AlC3Nb4 MAX phase; HSE; formation enthalpy: -0.70 eV/atom
cubic tantalum carbide; r²SCAN; formation enthalpy: -0.68 eV/atom; vs experiment: formation enthalpy -146.4 kJ/mol (single crystal, 298 K)
CdMoTeO6 (P-421m); r2SCANh; formation enthalpy: -1.62 eV/atom
CsO8Te3Y (#148); r2SCAN+rVV10, corrected for spin-orbit coupling; formation enthalpy: -1.86 eV/atom